V_O–H complex near the a-Al₂O₃/a-InGaZn₄O₇ interface, within non-crystalline InGaZn₄O₇, 6.4 Å from interface no. 1 by r2SCAN (remark: one site in one model; a metastable level in HSE06; the glass itself may hold the carrier; the passivant doesn't stay bonded at the defect; includes a wider rearrangement of the stack; the same calculation in HSE06 missed its lab check) → E(+2/+1) − EV, with EV of amorphous InGaZn₄O₇ 0.85 eV
V_O with 2 N substituting for 2 adjacent O, near the amorphous HfO₂/amorphous InGaZn₄O₇ interface, within non-crystalline InGaZn₄O₇, 0.6 Å from interface no. 1 by TASK (remark: one site in one model; a metastable level in HSE06; the glass itself may hold the carrier; the same calculation in HSE06 missed its lab check) → E(-1/-2) − EV, with EV of amorphous InGaZn₄O₇ 2.03 eV